First-principles data

Compound & Space group & Method & Energy of mixing from K2BaSnO4 and Na2BaSnO4 in the C2/m structure [meV/atom] \\
\hline
ordered K0.5Na1.5BaSnO4 & P1 & PBE+D3(BJ) & 11.81 \\